When monoclinic O4SeZn (P2/c) (in the ZnWO4 lattice) is calculated with GGA-PBE, the mean distance to the nearest neighbour is 1.843 Å and the mean distance from the Se site to its 6 nearest neighbours is 1.909 Å.